* rutile magnesium fluoride, O substituting for F (OF), under -2.4% of biaxial strain in the (001) plane, 25% O: SCAN total spin magnetic moment of the cell 1 μ_B, largest single-site spin moment (m_max) 0.529 μ_B
* Ge2Y2Te5 in P-3m1, neutral interstitial Y (Y(i)), 36-atom cell: DFT-LDA (remark: doubtful) total spin magnetic moment of the cell 0.000 μ_B, largest single-site spin moment (m_max) 0.000 μ_B
* ordered Sc0.6In0.4N in C2/m, Pb substituting for In (PbIn), 1 in 6: r²SCAN (remark: doubtful: the moment doesn't fit the electron count, so bands are partly filled on this k-mesh) total spin magnetic moment of the cell 0.778 μ_B, largest single-site spin moment (m_max) 0.113 μ_B
* osmium monosilicide (OsSi) in R3, neutral antisite Si on the Os sublattice (SiOs) (13-fold site), under +1% of biaxial strain in the (111) plane, 32-atom cell: PBEsol0 (remark: doubtful) total spin magnetic moment of the cell 0.246 μ_B, largest single-site spin moment (m_max) 0.023 μ_B
* CSi2O6 in C2, neutral Si vacancy (VSi), 36-atom cell: DFT-LDA total spin magnetic moment of the cell 3.999 μ_B, largest single-site spin moment (m_max) 0.736 μ_B
* zinc metastannate (ZnSnO3) in R32, Bi substituting for Sn (BiSn), 1 in 8: DFT-LDA (remark: doubtful) total spin magnetic moment of the cell 0.926 μ_B
* bismuth tetratitanate (Bi2Ti4O11) in C2/m, Pb substituting for Bi (PbBi), 1 in 4: r²SCAN (remark: doubtful) total spin magnetic moment of the cell 1 μ_B
* sodium sulphate-V, vanadium substituting for S, 25% V: GGA-PBE total spin magnetic moment of the cell 1 μ_B, largest single-site spin moment (m_max) 0.214 μ_B
* ordered CuAl0.5Ga0.5S2 in I-4, neutral Cu vacancy (VCu) (site 2 of 2), 32-atom cell: r²SCAN (remark: doubtful: the moment doesn't fit the electron count, so bands are partly filled on this k-mesh) total spin magnetic moment of the cell 0.805 μ_B, largest single-site spin moment (m_max) 0.086 μ_B
* ordered Si0.5Ge2.5N4 in Pm, neutral Ge vacancy (VGe) (site 1 of 5), 28-atom cell: PBE+D3 total spin magnetic moment of the cell 4 μ_B, largest single-site spin moment (m_max) 0.888 μ_B
* ordered W0.5Mo0.5SeTe in P-6m2, neutral Li in an interstitial position (Li(i)), 24-atom cell: r²SCAN+rVV10 (remark: doubtful) total spin magnetic moment of the cell 0.250 μ_B, largest single-site spin moment (m_max) 0.111 μ_B
* Na2Zn2S3 in P21/c, Pb substituting for Na, 1 in 8: GGA-PBEsol total spin magnetic moment of the cell 1.001 μ_B, largest single-site spin moment (m_max) 0.262 μ_B